compound & symmetry & case & theory & remark & result \\
\hline
barium palladium hafnium oxide (Ba$_{15}$PdHf$_{16}$O$_{48}$) & Imm2 & - & DFT (PBEsol) & - & mass per unit volume 8.42 g/cc; energy relative to competing phases 29 meV per atom \\
tin molybdenum oxide (Sn$_{2}$MoO$_{6}$) & P4$_{2}$/mnm & (101) slab & DFT (r2SCAN) & - & surface energy 0.54 J/m2 \\
barium terbium silver sulfide (BaTbAgS$_{3}$) & C2/m & - & hybrid DFT (HSE06) & without spin-orbit coupling & valence band complexity factor N$_{v}$*K* from HSE06 2.1; minimum effective mass of holes over all directions at the HSE06 level 0.36 m₀; largest principal hole effective mass (HSE06) 13.69 m₀; smallest HSE06-calculated vertical energy distance from the hole band to the next band near the VB edge 0.46 eV; assured hole Fermi surface complexity factor (HSE06) 2.1; assured m*$_{DOS}$,h (HSE06) 1.17 m₀ \\
ordered ZnSn$_{0.5}$Ge$_{0.5}$N$_{2}$ & Pmn2$_{1}$ & - & DFT (r2SCAN) & - & cell volume per atom 12.4 Å3/atom \\
lanthanum magnesium vanadium oxide (La$_{2}$MgVO$_{6}$) & R-3 & - & DFT (r2SCAN) & - & cell volume per atom 11.9 Å3/atom \\
GdFe5Si3 & P4/mmm & - & r2SCAN+rVV10 & - & incompressibility 138 GPa \\
LaAgSi2 & Cmcm & - & DFT (r2SCAN) & - & mass per unit volume 6.14 g/cc; energy relative to competing phases -5 meV per atom; cohesion energy 4.62 eV atom⁻¹; DOS at E$_{F}$ 0.26 per eV per atom \\
barium lutetium telluride (BaLu$_{2}$Te$_{4}$) & Pnma & - & the Wannier-Mott model (on r2SCAN's masses and permittivity) & by the Wannier-Mott model & calculated E$_{b}$ of the optical-gap exciton 0.05 eV \\